Simulation summary

compound & symmetry & system & functional & result & experiment \\
\hline
Ca6IrCu5As6 & P-62m & - & HSE06 & formation energy -0.87 eV/atom & - \\
CaAl2S4 & P-3m1 & - & r2SCAN & density 2.32 g/cm³; energy above competing phases 114 meV/atom; cohesive energy 4.54 eV/atom & - \\
Ba$_7$CuFe$_8$As$_{16}$O$_{44}$ & Pm, monoclinic & - & r2SCAN+U & volume 16.1 Å³/atom & - \\
TiAl2Ge & P42/mmc & (111) surface & r2SCAN & work function 4.17 eV & - \\
RbGa$_3$O$_5$ & Pbcm, orthorhombic & (100) surface plane & r2SCAN & surface energy 0.55 J/m2 & - \\
β-MgMoO4 & C2/m & - & r2SCAN & bulk modulus 94 GPa & - \\
NaNbO3 & P-1 & - & r2SCAN & density 3.59 g/cm³; energy above competing phases 52 meV/atom; cohesive energy 5.90 eV/atom & NaNbO3 (lueshite, Pbcm): density = 4.44 g/cm³ \\
Fe2MnGa & P21/m & - & r2SCAN & volume 12.7 Å³/atom & - \\